{"formula": "single Mg-for-Al substitution 2.1 Å under the mixed Al–Co termination of CoAl(110)", "xc": "RPBE on rescaled rev-vdW-DF2 geometries", "remark": "the same calculation in rev-vdW-DF2 missed its lab check on pure metals", "Mg-for-Al substitution energy vs. solid magnesium and aluminum [eV]": 1.61, "ΔE_seg (this site minus the equivalent site at 4.1 Å depth) [eV]": 0.13}
{"formula": "one iodine atom incorporated on the scandium sublattice of Al₃Sc at 0.2 Å below the Al/Sc-terminated (111) face", "case": "I moves off-site on relaxation", "xc": "BEEF-vdW on rescaled rev-vdW-DF2 geometries", "remark": "the same calculation in rev-vdW-DF2 missed its lab check on pure metals", "reaction energy for substituting I for Sc, consuming HI(g) and yielding ½ H₂(g) and Sc(s) [eV]": 0.65, "ΔE_seg (this site minus the equivalent site at 4.9 Å depth) [eV]": -4.86}